First-principles data

[r2SCAN+rVV10] BiScO4 (No. 65): bulk modulus B = 171 GPa
[r2SCAN+rVV10] Ba5Ge2N6 (No. 15): bulk modulus B = 72 GPa
[r2SCAN+rVV10] Sn3O4F4 (No. 15): bulk modulus B = 55 GPa
[r2SCAN+U+rVV10] CuCrO4 (No. 63): bulk modulus B = 87 GPa
[r2SCAN+U] AlWO4 (No. 14): bulk modulus B = 246 GPa
[r2SCAN+rVV10] Rb4MgF6 (R-3c): bulk modulus B = 35 GPa
[r2SCAN] HfFe7Co16Sn7P (No. 216): bulk modulus B = 182 GPa
[r2SCAN] MgCdBe2S4 (No. 4): bulk modulus B = 76 GPa
[r2SCAN] MnAl (Pmma): bulk modulus B = 92 GPa
[r2SCAN] HfFe6Ga6 (No. 71): bulk modulus B = 137 GPa
[r2SCAN+rVV10] Al7BN8 (No. 8): bulk modulus B = 223 GPa
[PBEsol] Nb32Ge15B (Cm): bulk modulus B = 194 GPa
[r2SCAN] AgNiO2 (No. 1): bulk modulus B = 92 GPa
[r2SCAN] SeO2 (No. 40): bulk modulus B = 24 GPa
[r2SCAN] ZrGaAl2 (No. 139): bulk modulus B = 111 GPa
[r2SCAN] ScNi3Cu2 (P213): bulk modulus B = 163 GPa